PBEsol predicts that Sr2HfPbO6 in No. 225 (at 4.5 GPa) (remark: doubtful) has a harmonic mean of the directional hole effective masses of 1.186 m₀.